monoclinic hafnium oxide (P2_1/c, no. 14), complex of a Sc-on-Hf substitution and a C-on-O substitution, charge +3, on the O site with 3 Hf at 2.04 to 2.14 Å, atom: Sc with 6 O at 2.00 to 2.31 Å and 1 C at 2.39 Å, part of the defect; r²SCAN ΔSCF (remark: such values missed their lab check, which had only other elements); Sc 2p XPS chemical shift vs. Sc on the Hf site (q = -1) 1.15 eV; Sc 2p initial-state CLS vs. Sc_Hf (q = -1) 1.14 eV; Sc 2p XPS shift due to final-state effects (referenced to scandium substituting for hafnium in the -1 charge state) 0.01 eV
cubic Sc2O3 (Ia-3), Al on Sc's site next to a vacancy of O, charge 0, on the Sc site with 6 O at 2.12 Å, atom: Sc with 5 O at 2.07 to 2.15 Å, 2.1 Å from the defect; PBEsol ΔSCF on r²SCAN geometries (remark: such values missed their lab check, which had only other elements); scandium 2p core-electron binding energy minus its value at the same site in the defect-free lattice -1.00 eV; Sc 2p binding energy minus its site-averaged value in the defect-free lattice -1.02 eV